Formula, Symmetry, System, Theory, Remark, Result
a-Al₂O₃ with OH coverage of 7.2 nm⁻², -, "C atom (bonded to H, C and N; one of 2 alike) of intact adsorbed 1,3-dimethylimidazol-2-ylidene, θ = 0.90 nm⁻²", HSE06 ΔSCF on r2SCAN+rVV10 geometries, "not checked against measurements; one small patch, and a learned potential made the glass; the surface is metastable, as it has a lower form", "core-level C 1s binding-energy shift (relative to C bonded to H, C and N in gaseous IMe) 0.80 eV"
amorphous indium gallium zinc oxide with an atomic ratio of In:Ga:Zn = 10:1:1, -, "In atom (neighbours O at 2.04, 2.11, 2.14, 2.19 and 2.19 Å; nearest metal In at 3.11 Å; 2.82 Å from the defect) at interstitial H (charge 0; as H on metal; nearest metals Zn at 1.7 Å, In at 2.2 Å, In at 2.8 Å, In at 3.0 Å and Ga at 3.2 Å)", HSE06 on r2SCAN geometries, a learned potential made the glass; the structure isn't a minimum in HSE06; this form is never the stable one in HSE06, atomic s spin population ρ_s in the PAW sphere -0.002 electrons; p contribution to the atom's net spin in its projector augmented-wave (PAW) sphere -0.002 electrons; d-orbital spin population in the atom's PAW sphere 0.000 electrons
non-crystalline InGaZnO₄ formed by cooling at 3 kelvin per picosecond, -, "In atom (bonded to 5 O and 1 H; to 6 O without the defect; 2.04 Å from the defect) at an O vacancy holding two H (charge +2; as one H on metal and a hydroxyl; the missing O was bonded to 2 In and 1 Ga; nearest metals Ga at 1.9 Å, In at 2.0 Å, In at 2.3 Å, Ga at 3.3 Å and Zn at 3.6 Å)", HSE06 on r2SCAN geometries, "such values missed their lab check, which had only other elements; a learned potential made the glass; the sign means little, as η is near 1", ¹¹⁵In C_Q -166 MHz
aqueous cleavage of the Si-Si bond of SiH-Si across the dimer of a nine-atom cage cut from Si(100) and capped with H (a cluster model of silicon) by water, -, "pure water, 3 explicit water molecules added, direct reaction, no adduct formed", LC-ωPBE-D3(BJ)/SMD//B3LYP-D4, this method missed its lab check; the change with temperature is unreliable, "log₁₀(k_TST/s⁻¹) per bond (pure H₂O, 80 °C) -4.0; log₁₀(k_TST/s⁻¹) per bond (pure H₂O, 160 °C) -2.3"
V_O near the nitrided SiO₂/polar-face 4H-SiC interface, -, "SiO₂/Si-face 4H-SiC(0001) after nitridation, within the amorphous SiO₂ layer 3.9 Å from interface 1, bonded neighbors of the site: 2 Si", TASK, one site in one model; not converged with the cell's size; the same calculation in HSE06 missed its lab check, "effective electron correlation energy, U_eff, of the defect in charge state +1 -1.15 eV"
3C-SiC, F4̄3m, "substitutional Ni impurity at the Si site, charge state +2, free-carrier scattering neglected", PBEsol (partly with r2SCAN force constants) + T-matrix and Boltzmann transport, "the same calculation in r2SCAN missed its lab check on dopants that give free carriers; the defect's scattering is probably a little low; may not be converged in the phonon mesh; from a small supercell, whose images affect the defect strongly", lattice contribution to the thermal conductivity at 300 K with 1 × 10¹⁷ defects per cm³ 481 W/mK; 300 K lattice thermal conductivity at a defect density of 1E18 cm-3 469 W/mK; lattice thermal conductivity at 300 K for a defect concentration of 1 × 10¹⁹ cm⁻³ 396 W/mK; lattice thermal conductivity at 300 K for a defect concentration of 1 × 10²⁰ cm⁻³ 227 W/mK; lattice thermal conductivity (LTC) with 1 × 10^21 defects/cm^3 at T = 300 K 96.0 W/mK
NiSi, Pnma, "isolated [010] nanowire with a diameter of 1.65 nm, made, Ni₃₀Si₃₀ per period, 60 atoms in total", PBEsol on rescaled r2SCAN geometries, not checked against measurements; partly reconstructed from the ideal cut, energy ΔE above the bulk crystalline phase (T = 0 K) 0.412 eV atom⁻¹; surface excess energy based on nominal area at 0 K 2.30 J/m^2
Cu_2 cluster on the clean InP(110) surface, -, "most stable configuration found, no reaction with the surface", r2SCAN+rVV10, this method missed its lab check; an atom lies within the surface; includes the cost of raising sunken adatoms to the surface; rests on an intact structure that is metastable against reacting with the surface, energy gain per atom on clustering of isolated adatoms (positive if clustering is favorable) 0.45 eV; detachment energy of one atom to an isolated adatom 0.89 eV
HfO2, Pca21, interstitial Cr, DD-RSH-CAM, a lower state may be missing; less sure for a partly filled d or f shell; this method missed its lab check, transition level (+4/+3) above E_v 0.88 eV; transition level (+4/+3) below E_c 6.22 eV; triple donor level (+3/+2) above E_v 4.57 eV; triple donor level (+3/+2) below E_c 2.53 eV; double donor level (+2/+1) above E_v 5.35 eV; double donor level (+2/+1) below E_c 1.75 eV
gas-phase dissociation InMe(SiMe3) → InMe + SiMe3, -, -, ωB97M-V//ωB97X-D3(BJ), not checked against measurements, BDE at 0 K 1.13 eV
isolated TiO₂(112) slab of 6 cation layers cleaved from bulk anatase (I41/amd), -, before adsorption, one-shot HSE06 on r2SCAN+rVV10 orbitals and geometries, not checked against measurements; one-shot gaps come out too wide in this compound; the k-mesh can miss a band edge, "electron affinity E_vac − E_C (bulk E_C, avg. of both faces) 4.81 eV"
amorphous In-Ga oxide (In:Ga = 3:1), -, "In atom (neighbours O at 2.10, 2.13, 2.16, 2.26, 2.27 and 2.29 Å; nearest metal In at 3.13 Å; 4.31 Å from the defect) at an O vacancy (charge +1; the missing O was bonded to 1 In and 2 Ga; nearest metals Ga at 1.7 Å, In at 2.1 Å, Ga at 2.1 Å, Ga at 3.2 Å and In at 3.2 Å)", DFT-r2SCAN, a learned potential made the glass; this form is never the stable one in HSE06, atomic s spin population ρ_s in the PAW sphere 0.003 electrons; p contribution to the atom's net spin in its projector augmented-wave (PAW) sphere 0.002 electrons; d-orbital spin population in the atom's PAW sphere 0.001 electrons
"Ru (0001), bare", -, "CF3C2H4SH adsorbed, 1.01 nm² periodic slab model", r2SCAN+rVV10, -, nearest-neighbor distance from the molecule's S to surface Ru 2.30 Å; net molecular charge in the adsorbed state (Bader partitioning) -0.02 e
bare Mo(110), -, "reaction C2H5S* → C2H5* + S* at a full inhibitor layer of diethyl sulfide (bound by Et2S → C2H5S* + C2H5*; 2.6 per nm²), 1.54 nm² cell", r2SCAN+rVV10, this method missed its lab check on layers' densities and losses; other bonds change too; the reference surface relaxed to a lower form, activation barrier 0.53 eV
a-SiO₂ surface at a coverage of 4.1 OH/nm², -, "band of the bend of OH bonded to Si (the highest in wavenumber of 3 such; one mode per cell) at the reacting site before the step O-H* + SiMe3Cl → O-SiMe3* + HCl, slab model with a cell area of 1.5 nm²", r2SCAN+rVV10, "not checked against measurements; one small patch, and a learned potential made the glass", "infrared intensity I_⊥ (per cell, field perpendicular to the surface plane) 8.9 km/mol"
Cu(110) slab with a single Ti-for-Cu substitution at 3.7 Å depth, -, -, rev-vdW-DF2, this method missed its lab check on pure metals, Ti-for-Cu substitution energy vs. solid titanium and copper 0.21 eV
bare Ru(0001) vs. monoclinic ZrO₂(1̄11) hydroxylated to 4.5 nm⁻² bridging OH, -, "initial uptake of tricarbonyl(trimethylenemethane)ruthenium after the inhibitor acetylacetone (enol) (100 Pa; a full layer wherever it stays), precursor pressure at the surface 10 Pa", transition-state theory on rev-vdW-DF2//r2SCAN+rVV10 (no better than guessing on published processes), "this method missed its lab check on sticking probabilities; first steps on ideal surfaces, not a film's selectivity; this approach missed its lab check on selectivity; uptake on Ru(0001) is rough; uptake on ZrO2 may be too low", base-10 logarithm of the uptake rate on Ru(0001) relative to ZrO₂ at 150 °C 31.4; base-10 logarithm of the uptake rate on Ru(0001) relative to ZrO₂ at 250 °C 25.3; base-10 logarithm of the uptake rate on Ru(0001) relative to ZrO₂ at 350 °C 21.2
amorphous indium gallium zinc oxide with an atomic ratio of In:Ga:Zn = 1:1:4, -, "O atom (bonded to 4 Zn; 2.58 Å from the defect) at an O vacancy holding one H (charge -1; as H on metal; the missing O was bonded to 1 Ga and 2 Zn; nearest metals Zn at 1.6 Å, Zn at 1.7 Å, Zn at 2.1 Å, Zn at 2.2 Å and Zn at 3.3 Å)", DFT-r2SCAN, "not checked against measurements; a learned potential made the glass; it may ionize in a larger cell; metals trap two of the electrons, and in HSE06 such forms are almost never as stable as charge +1; includes a lasting rearrangement of the glass; without the cell's charged background, about 0.2 eV higher per unit of positive charge; with the core hole its sign may differ", initial-state O 1s core-level binding energy shift relative to the O average in the defect-free film -0.11 eV; initial-state oxygen 1s core-electron binding energy minus that of the same atom without the defect -0.12 eV
gaseous V(NH2), -, name: amidovanadium, ωB97M-V without VV10//ωB97X-D3(BJ), not checked against measurements, static isotropic electronic polarizability α_iso 13.6 Å3
aqueous cleavage of the Ti-N bond of Ti(NH2)3-NHTi(NH2)3 (a cluster model of a nitrogen-rich nitride of Ti) by water, -, "hydrolyzed in pure water, 3 more waters included explicitly", ωB97M-V/SMD//B3LYP-D4, "this method missed its lab check; the change with temperature is unreliable; the metal has fewer neighbors than in many solids, so may react far more easily than its film; the metal may hold too few waters; ωB97M-V's barriers on metals are below measured ones; forms with a further bridge, which can be much lower, were left out", "Gibbs free energy barrier at 80 °C (largest rise from the reactants or any preceding minimum) 33.3 kJ/mol; log₁₀(k_TST/s⁻¹) per bond (pure H₂O, 80 °C) 7.9; Gibbs free energy barrier at 160 °C (largest rise from the reactants or any preceding minimum) 34.0 kJ/mol; log₁₀(k_TST/s⁻¹) per bond (pure H₂O, 160 °C) 8.9"
monoclinic ZrO2, P21/c, "interstitial O next to interstitial O, charge +2, C1 symmetry, atom: the defect's O with the shorter distance to its nearest O, with 2 O and 2 Zr as neighbours", DFT-r2SCAN, -, largest eigenvalue of the on-site force-constant matrix (all other atoms held fixed) 24.5 eV/Å²; second-largest eigenvalue of the single-atom Hessian (all other atoms frozen) 15.9 eV/Å²; on-site force constant along the softest direction (all other atoms fixed) 7.09 eV/Å²
gas-phase reaction TiI₄ + HCOOH → Ti(HCOO)I₃ + HI, -, -, PBE0-D3(BJ)//ωB97X-D3(BJ), the same calculation in ωB97M-V missed its lab check on activation energies; the saddle lies below the separated products, enthalpic barrier at 298 K from infinitely separated reactants along the singlet reaction path 21.6 kJ/mol
the gas-phase dissociative electron attachment e⁻ + Mn(MeCp)(CO)3 → Mn(CO)3 + MeCp⁻, -, -, B2GP-PLYP-D3(BJ)//ωB97X-D3(BJ), not checked against measurements; the double hybrid and the other functionals disagree; spin-contaminated, 0 K thermochemical threshold energy 4.78 eV
bare (111)-oriented iridium surface, -, "Al atom (bonded to 3 Cl, and to Ir of the surface) of intact adsorbed AlCl3, θ = 0.98 nm⁻²", r2SCAN ΔSCF on r2SCAN+rVV10 geometries, "its lab check passed, but had no case like this; its calibration, in a metal, may not carry over", aluminum 2p3/2 electron binding energy below the Fermi level after calibration against a single experimental peak 73.53 eV